Within PBE0-D3(BJ), the gas-phase reaction AlMe2Cl(SMe2) → AlMe2Cl + Me2S is found to have a Al-S distance to the leaving ligand in the reactant of 2.463 Å, a total Wiberg-Mayer bond order to the leaving ligand of 0.48, a relaxed force constant of the bond that breaks of 67 N/m, a Bader charge on the leaving ligand in the reactant of 0.03 e and an electronic dissociation energy to unrelaxed fragments of 122 kJ/mol.